rev-vdW-DF2//r²SCAN+rVV10 predicts that the reaction Ga* + 3 F* + H2O(g) → Ga vacancy + GaF2(OH)(g) + HF(g) at a top Ga atom (originally bonded to 5 F) on GaF3(01-12) at its fivefold site (2.01 nm² surface cell) (remark: r2SCAN+rVV10 missed its lab check on which materials etch) has a total reaction energy per atom removed of 3.88 eV.

HSE06-D3(BJ)//r²SCAN+rVV10 predicts that the reaction Zr* + 4 F* + 2 Si(CH3)3(OCH3)(g) → Zr vacancy + ZrF2(OCH3)2(g) + 2 SiF(CH3)3(g) at a top Zr atom (originally bonded to 6 F; already out on the surface, 6.4 Å from its lattice site) on fluorinated monoclinic ZrO2(-111), with 18.0 F per nm² (in a rebuilt form of the surface, 1.33 nm² cell) (remark: r2SCAN+rVV10 missed its lab check on which materials etch; the surface has many rebuilt forms, and lower ones may exist; the surface is metastable, as it has a lower form) has a total reaction energy per atom removed of 2.17 eV.